Calculated properties

| formula | system | method | remark | isotropic hyperfine interaction with the indium-115 nucleus [MHz] | A_min(¹¹⁵In) (hyperfine principal value of smallest magnitude) [MHz] | ¹¹⁵In A-tensor principal value (middle by absolute value) [MHz] | largest-magnitude principal value of the ¹¹⁵In hyperfine tensor [MHz] |
|---|---|---|---|---|---|---|---|
| amorphous-phase InGaZnO4 | In atom (neighbours O at 2.05, 2.11, 2.11, 2.21 and 2.38 Å; nearest metal Ga at 3.02 Å; 2.8 Å from the defect) at an O vacancy holding one H (charge 0; as H on metal; the missing O was bonded to 3 In and 1 Zn; nearest metals In at 2.1 Å, Zn at 2.3 Å, In at 2.5 Å, In at 2.8 Å and Ga at 3.0 Å) | HSE06 on r²SCAN geometries | not checked against measurements; a learned potential made the glass; this method's Ga and In couplings were 30 to 70% too small in two measured radicals; the isotropic part lacks core polarization; this form is never the stable one in HSE06 | 130 | 126 | 127 | 136 |